crystal	system	theory	d_avg(Sc–OH) [Å]	⟨r(Sc–OH2)⟩ [Å]	average number of hydrogen bonds donated to outer-sphere water molecules	average number of hydrogen bonds accepted from outer-sphere water molecules
aqueous [Sc(OH)2(H2O)4]⁺	octahedral, singlet	B3LYP-D4/C-PCM with 12 explicit outer waters	1.996	2.222	9.5	3.5